We ran PBEsol on YAu2Cd (Fm-3m, No. 225) and found that its D_calc is 12.28 g/cm^3, its average nearest-neighbor distance is 2.968 Å, its unit-cell edge length a is 6.854 Å and its ⟨d⟩ from the Y site to its 8 NNs is 2.968 Å.
We ran rev-vdW-DF2 on BaIrRhO6 (P312, No. 149) and found that its density of states N(E) averaged over approximately EF ± 0.2 eV is 0.655 states/eV per atom.